DFT results

compound  space group  system  functional  remark  result
Mo₅WRe₂  P4̄m2  -  rSCAN  -  DOS within ~0.4 eV of E_F 0.745 states/eV per atom
BiSbTe₃  Cm  atomically thin sheet, 2-layer-thick film  PBE+D3(BJ)  -  ionization energy 4.83 eV
SnPbS₂  P4/mmm  -  DFT (PBEsol)  -  mean atomic volume 24.8 Å³ per atom
vanadium(IV) sulfide  P3̄m1  atomically thin sheet, 4-layer-thick film  PBE+D3(BJ)  -  DOS within ~0.2 eV of E_F 0.682 states/eV per atom
fergusonite yttrium orthoniobate  C2/c  (010) surface, thickness t = 10.9 Å  r2SCAN+D3(BJ)-ATM  -  ionization energy 7.40 eV
AlInO₃  R3c  neutral O monovacancy, 40-atom supercell  HSE06 hybrid DFT  -  computed max. energy gap near E_F 2.744 eV; computed energy gap between occupied and unoccupied states 2.744 eV
NbMoN₂  P3m1  (112̄0) surface, thickness t = 7.3 Å  r2SCAN meta-GGA  -  surface energy σ 2.74 J/m²
silicon(IV) oxide  -  film, in (0001) orientation,, t ≈ 7 Å, outermost O atoms replaced with Se  HSE06@PBE  -  computed min. direct gap 3.528 eV
TiNbSi₄  F222  (110) surface, thickness t = 4.1 Å  DFT (PBE)  -  surface energy σ 1.94 J/m²
MgAl5  C2/m  (010) surface, 5.8 Å film  DFT (PBEsol)  -  mean nearest-neighbour distance 2.808 Å; vertical distance between the film's topmost and bottommost nuclei 4.783 Å; minimum nearest-neighbour distance 2.764 Å
ZnCd₂Hg₃S₃Te₃  Cm  -  HSE06 hybrid DFT  -  computed min. direct gap 0.185 eV
WSSe  -  neutral W monovacancy in a sheet, 36-atom supercell  DFT-LDA  doubtful  electron affinity (EA) 5.06 eV